{"compound": "Ba5Ga6O14", "space_group": "Cmc21", "method": "DFT (r2SCAN)", "theoretical density [g/cm³]": 5.45, "energy relative to the most stable decomposition products [meV per atom]": 42, "atomisation energy per atom [eV atom⁻¹]": 5.18}